Calculated properties

Task: estimate the PBEsol result for ordered Cs$_{0.5}$Rb$_{0.5}$VN$_2$ (F$\bar{4}$3m) (remark: doubtful).
Answer: static ε$_r$ 63.0

Task: estimate the r²SCAN+D3(BJ)-ATM result for Ta2WVS8 (Pmm2) (remark: doubtful: it includes the strain energy of another functional's geometry).
Answer: ΔH$_f$ -1.17 eV atom⁻¹

Q: What does HSEsol give for YbNiGa (Pnma)?
A: The N(E) within ~0.4 eV of E$_F$ is 0.547 states/eV per atom.

Q: What does r²SCAN+D3(BJ) give for AuAg$_3$ (C2/m)?
A: The V/N is 16.9 Å³ per atom.

Q: What does HSE12 give for the Ga$_2$Ge$_2$O$_7$(010) surface (C2/m) (slab thickness = 8.5 Å)?
A: The ionisation energy is 9.48 eV.

Q: What does PBEsol give for Sr2WO5 (C2)?
A: The electron effective mass m* is 2.71 m_e.

Task: estimate the r²SCAN result for Li$_2$CuPS$_4$ (Aem2) (remark: doubtful).
Answer: harmonic mean of the directional hole effective masses 1.142 m_e

Task: estimate the PET-MAD-S 1.6 (machine-learned potential) result for neutral V$_\text{In}$ (site 1 of 2) in ordered In$_{0.75}$Ga$_{0.25}$Sb (P$\bar{4}$m2) (32-atom supercell, elemental reference states).
Answer: formation enthalpy 2.55 eV

Q: What does HSE06 give for the cesium borohydride(001) surface (F$\bar{4}$3m) (slab thickness = 10.8 Å)?
A: The slab thickness between the outermost nuclei is 8.753 Å and the separation of the closest pair of atoms is 1.227 Å.

Q: What does PBEsol give for the CoPtNi$_3$(11$\bar{2}$0) surface (R3m) (slab thickness = 3.9 Å)?
A: The average nearest-neighbour interatomic distance is 2.353 Å, the slab thickness between the outermost nuclei is 2.724 Å and the separation of the closest pair of atoms is 2.177 Å.

Task: estimate the PBEsol result for the (110) surface of Nb4Mo3Cr (P4/mmm) (6.7 Å film) (remark: doubtful).
Answer: N(E) within ~0.2 eV of E$_F$ 1.082 states/eV per atom and spin polarisation near the Fermi level 6.82 %

Q: What does PET-OMAD-S (machine-learned potential) give for the ScZrN$_2$(11$\bar{2}$0) surface (R$\bar{3}$m) (slab thickness = 4.8 Å)?
A: The surface energy per unit area is 3.17 J m-2.

Task: estimate the PBEsol result for Ta$_4$In (C2/m).
Answer: N(E) within ~0.2 eV of E$_F$ 0.915 states/eV per atom

Task: estimate the PBEsol result for Y$_3$Pd$_2$Cd$_4$ (C2/m).
Answer: V/N 22.1 Å³ per atom

Q: What does HISS give for the Sr$_3$Al$_2$Ge$_2$(010) surface (Immm) (slab thickness = 4.8 Å) (remark: doubtful: it includes the strain energy of another functional's geometry)?
A: The surface energy per unit area is 0.76 J m-2.

Task: estimate the BEEF-vdW result for the Ta$_5$Pd(010) surface (Cmmm) (slab thickness = 20.2 Å) (remark: doubtful: it includes the strain energy of another functional's geometry).
Answer: surface energy per unit area 2.88 J m-2

Task: estimate the vdW-DF2 result for the (010) surface of BaLaAgS3 (P21/m) (4.2 Å film).
Answer: conduction band minimum below the vacuum level 2.76 eV

Q: What does r²SCAN give for the (11-20) surface of LaNiO6I (P312) (7.8 Å film)?
A: The conduction band minimum below the vacuum level is 5.12 eV.

Q: What does PBEsol+D3(BJ) give for ZnAl$_2$SeTe$_3$ (P1)?
A: The harmonic mean of the directional hole effective masses is 0.281 m_e.

Q: What does r²SCAN give for the Fe$_3$Pt$_2$Ni(010) surface (C2/m) (slab thickness = 7.9 Å)?
A: The net magnetic moment μ is 1.80 Bohr magnetons per atom.

Q: What does LDA give for the SrMgAu(001) surface (Pnma) (slab thickness = 4.5 Å) (remark: doubtful: it includes the strain energy of another functional's geometry)?
A: The surface energy per unit area is 0.92 J m-2.

Q: What does MACE-MPA-0 (machine-learned potential) give for TaNb$_2$ (I4/mmm)?
A: The elastic modulus C$_{11}$ is 228.0 GPa, the elastic modulus C$_{12}$ is 136.4 GPa, the elastic modulus C$_{13}$ is 136.3 GPa, the elastic modulus C$_{33}$ is 236.7 GPa and the elastic modulus C$_{44}$ is -1.00 GPa.

Q: What does HSE06 give for the MgNi$_2$Ga(110) surface (P4/mmm) (slab thickness = 6.2 Å) (remark: doubtful: it includes the strain energy of another functional's geometry)?
A: The surface energy per unit area is 1.30 J m-2.

Q: What does LDA give for neutral V$_\text{Hf}$ (3-fold site) in Hf$_3$AlC$_2$ MAX phase (36-atom supercell, elemental reference states) (remark: doubtful: it includes the strain energy of another functional's geometry)?
A: The formation enthalpy is 5.96 eV.